ZnO (P6_3mc), (11-20) prismatic stacking fault, fault vector 1/2[1-101], fault spacing 31 Å / r2SCAN (remark: not checked against measurements; a shift away from the gap comes only from the repetition) / calculated band gap narrowing 0.001 eV / valence band edge relative to the perfect crystal's 0.016 eV / conduction band edge relative to the perfect crystal's 0.015 eV
ZnTe (F-43m), ISF lying in the (111) plane, compressed by 3% perpendicular to the plane, with the work term for that constant stress included, periodic images 48 Å apart / TASK on r2SCAN geometries (remark: not checked against measurements; a shift away from the gap comes only from the repetition) / calculated band gap narrowing 0.091 eV / valence band edge relative to the perfect crystal's -0.010 eV / conduction band edge relative to the perfect crystal's -0.100 eV